DFT results

| crystal | space group | system | functional | remark | result |
|---|---|---|---|---|---|
| aqueous cleavage of the Si-N bond of Si(NHSiH3)2F-NHSiH3 (a cluster model of silicon nitride) by NH2OH (by its O) | - | associative pathway, 3 additional explicit waters, etchant concentration 1 mol/L | r2SCAN-D4/SMD//B3LYP-D4 | this method missed its lab check | Gibbs energy of the third transition state relative to the separated reactants (Si-N breaks, 25 °C) 34.9 kJ/mol; Gibbs energy of the product complex relative to the separated reactants (25 °C) -9.2 kJ/mol |
| diffusion of the Si self-interstitial along the coincidence interface of C54 TiSi2(001) with Ru(0001) | - | matched at 1:3 surface cells, rotated by 29.9°, Ru strained by 2% and 1.4%, with a the shortest axis and c the longest | GGA-PBEsol | the same calculation in r2SCAN missed its lab check; an idealized interface | segregation energy from the same defect in bulk TiSi2 (negative if bound) -0.36 eV |
| gas-phase reaction Hf(NMe2)3(OPh) → Hf(NMe2)3 + OPh | - | - | r2SCAN-D4//PBE0-D3(BJ) | not checked against measurements | bond dissociation enthalpy at 298 K 424.5 kJ/mol |
| zircon-type HfSiO4 | - | silicon-site molybdenum (Mo_Si) | DD-RSH-CAM | - | distance from the Mo atom to its nearest neighbour, O (charge -1) 1.91 Å; displacement of the Mo atom from the lattice site (charge -1) 0.00 Å; distance from the Mo atom to its nearest neighbour, O (charge -3) 1.91 Å; displacement of the Mo atom from the lattice site (charge -3) 0.65 Å; distance from the Mo atom to its nearest neighbour, O (charge -4) 1.91 Å; displacement of the Mo atom from the lattice site (charge -4) 0.51 Å |
| antiperovskite Y3AlC | - | structure optimized with r2SCAN | HSE06 hybrid DFT | its Fermi surface is small, so slight doping could change this greatly | product ρλ of resistivity and mean free path (constant mean free path) 211 ×10⁻¹⁶ Ω m² |
| Pb2P3O10 | No. 8 | r²SCAN geometry, c < a < b setting | PBEsol + Boltzmann transport with a constant relaxation time | the same calculation in r2SCAN missed its lab check on Hall coefficients for a constant mean free path; a component's sign depends on the scattering that is assumed; so anisotropic that a polycrystal's value can lie far from the mean | ordinary weak-field Hall coefficient at 295 K (negative if electron-like) (averaged over directions) 3.19 ×10⁻¹⁰ m³/C |
| reaction MoCp(CO)2(NO)(g) + 2 O2(g) → Mo(s) + 7 CO(g) + 5/2 H2(g) + 1/2 N2(g) | - | - | ωB97M(2) with measured sublimation enthalpies | the same calculation in ωB97M-V missed its lab check | reaction enthalpy at 298 K -5.22 eV |
| Pd adatom on free-standing 1L 1H-WSe2 with a V_W + 3V_Se defect complex of adjacent sites, cut from the upper face | - | adsorption from the upper side, 77 sheet atoms per supercell | r2SCAN+rVV10 | - | highest filled level relative to the vacuum (on the atom's side) -5.18 eV; lowest empty level relative to the vacuum (on the atom's side) -4.71 eV |